First-principles data

Formula	System	Functional	Remark	Result
the reaction SiHBr2* → SiHBr* + Br* on Si/Ti-terminated C54-TiSi2(131) (axes a < b < c)	-	harmonic transition-state theory on RPBE//rev-vdW-DF2	-	log10 of the forward rate constant in s⁻¹ (200 °C) 12.0; log10 of the forward rate constant in s⁻¹ (300 °C) 12.2; log10 of the forward rate constant in s⁻¹ (400 °C) 12.2; log10 of the backward rate constant in s⁻¹ (300 °C, per site at unit coverages) 4.3
CH2C(O)CHC(CH2)O(ads) → CH2C(O)CHC(CH)O(ads) + H(ads) on Rh(111) at an O precoverage of 6.0 nm⁻²	1.01 nm² cell	harmonic transition-state theory on RPBE//rev-vdW-DF2	-	log10 of the forward rate constant in s⁻¹ (200 °C) 2.9; log10 of the forward rate constant in s⁻¹ (300 °C) 4.8; log10 of the forward rate constant in s⁻¹ (400 °C) 6.2; log10 of the backward rate constant in s⁻¹ (300 °C, per site at unit coverages) 9.9
surface decomposition of SiCl2F* to SiClF* + Cl* on the Si termination of tetragonal-phase MoSi2(112)	-	harmonic transition-state theory on RPBE//rev-vdW-DF2	the saddle has no imaginary mode on a rigid slab	log10 of the forward rate constant in s⁻¹ (200 °C) 7.3; log10 of the forward rate constant in s⁻¹ (300 °C) 8.1; log10 of the forward rate constant in s⁻¹ (400 °C) 8.8; log10 of the backward rate constant in s⁻¹ (300 °C, per site at unit coverages) 7.4
the reaction PF2* → PF* + F* on Al/Ir-terminated IrAl(110)	-	harmonic transition-state theory on RPBE//rev-vdW-DF2	the saddle has no imaginary mode on a rigid slab; an earlier saddle may be higher	log10 of the forward rate constant in s⁻¹ (200 °C) 7.1; log10 of the forward rate constant in s⁻¹ (300 °C) 8.1; log10 of the forward rate constant in s⁻¹ (400 °C) 8.8
reaction Mo((CH3)3CN)2(N(CH3)2)2* → Mo((CH3)3CN)2(CH3NCH2)(N(CH3)2)* + H* on Mo(110) precovered with 11.4 Si per nm²	1.75 nm² cell	harmonic transition-state theory on rev-vdW-DF2	this method missed its lab check on clean surfaces' barriers; the surface itself rearranges; the barrier may be too high, as the path starts above the reactants' lowest state; may be too fast, as any rise to the separated fragments isn't counted	log10 of the forward rate constant in s⁻¹ (200 °C) 3.0; log10 of the forward rate constant in s⁻¹ (300 °C) 4.9; log10 of the forward rate constant in s⁻¹ (400 °C) 6.2
reaction Ta((CH3)3CN)(N(CH3)2)3(NH3)* → Ta((CH3)3CN)(N(CH3)2)3(NH2)* + H* on N-terminated ε-TaN(10-11)	-	harmonic transition-state theory on optB88-vdW//rev-vdW-DF2	the same calculation in rev-vdW-DF2 missed its lab check on barriers; further bonds break past the saddle	log10 of the forward rate constant in s⁻¹ (200 °C) 10.6; log10 of the forward rate constant in s⁻¹ (300 °C) 11.1; log10 of the forward rate constant in s⁻¹ (400 °C) 11.4; log10 of the backward rate constant in s⁻¹ (300 °C, per site at unit coverages) -4.8
reaction Ru(CH2CHCHCH2)(PhEt)* → Ru(CH2CHCHCH)(PhEt)* + H* on Ru(0001) precovered with 0.6 PhEt per nm²	1.59 nm² cell, PhEt: ethylbenzene	harmonic transition-state theory on rev-vdW-DF2	this method missed its lab check on clean surfaces' barriers; may be too fast, as any rise to the separated fragments isn't counted	log10 of the forward rate constant in s⁻¹ (200 °C) 11.4; log10 of the forward rate constant in s⁻¹ (300 °C) 11.8; log10 of the forward rate constant in s⁻¹ (400 °C) 12.0; log10 of the reaction probability per collision from the gas (300 °C, if the layer doesn't block it) 0.0
the reaction SiH2* → SiH* + H* on Si-terminated ZrSi2(021) (axes c < a < b)	-	harmonic transition-state theory on r2SCAN+rVV10//rev-vdW-DF2	the same calculation in rev-vdW-DF2 missed its lab check on barriers	log10 of the forward rate constant in s⁻¹ (200 °C) 10.8; log10 of the forward rate constant in s⁻¹ (300 °C) 11.2; log10 of the forward rate constant in s⁻¹ (400 °C) 11.6; log10 of the backward rate constant in s⁻¹ (300 °C, per site at unit coverages) 5.8
reaction Cu(iPr-amd)* → Cu* + iPr-amd* on Al-terminated θ-CuAl2(001) precovered with 6.6 CH3 per nm²	1.83 nm² cell, iPr-amd: N,N'-diisopropylacetamidinate	harmonic transition-state theory on rev-vdW-DF2	this method missed its lab check on clean surfaces' barriers; the surface itself rearranges; the layer rearranges into a higher form than its reference, and a lower one may exist; may be too fast, as any rise to the separated fragments isn't counted	log10 of the forward rate constant in s⁻¹ (200 °C) -0.6; log10 of the forward rate constant in s⁻¹ (300 °C) 1.8; log10 of the forward rate constant in s⁻¹ (400 °C) 3.4; log10 of the reaction probability per collision from the gas (300 °C, if the layer doesn't block it) 0.0
reaction CH* → C* + H* on Si-terminated tetragonal WSi2(112)	-	harmonic transition-state theory on RPBE//rev-vdW-DF2	the surface itself rearranges	log10 of the forward rate constant in s⁻¹ (200 °C) -5.7; log10 of the forward rate constant in s⁻¹ (300 °C) -2.3; log10 of the forward rate constant in s⁻¹ (400 °C) 0.0; log10 of the backward rate constant in s⁻¹ (300 °C, per site at unit coverages) 3.9
*SiH3N(CH3)2 → *SiH2N(CH3)2 + *H on CoSi2(111) (Si-terminated)	-	harmonic transition-state theory on r2SCAN+rVV10//rev-vdW-DF2	the same calculation in rev-vdW-DF2 missed its lab check on barriers; the saddle is mainly another motion than the bond's breaking	log10 of the forward rate constant in s⁻¹ (200 °C) 9.5; log10 of the forward rate constant in s⁻¹ (300 °C) 10.0; log10 of the forward rate constant in s⁻¹ (400 °C) 10.4; log10 of the backward rate constant in s⁻¹ (300 °C, per site at unit coverages) -1.9; log10 of the reaction probability per collision from the gas (300 °C) 0.0
the reaction CHC* → CH* + C* on Al/Sc-terminated Al3Sc(111) precovered with 13.8 N per nm²	1.16 nm² cell	harmonic transition-state theory on optB88-vdW//rev-vdW-DF2	the same calculation in rev-vdW-DF2 missed its lab check on clean surfaces' barriers; the surface itself rearranges; the layer rearranges into a lower form than its reference; the layer has a lower arrangement that the search missed; the barrier may be too high, as the path starts above the reactants' lowest state; counts from the reactant's rearranged layer; the top may be too high, as its layer is in a higher form than the reactant's; the layer is metastable	log10 of the forward rate constant in s⁻¹ (200 °C) -18.9; log10 of the forward rate constant in s⁻¹ (300 °C) -13.6; log10 of the forward rate constant in s⁻¹ (400 °C) -9.8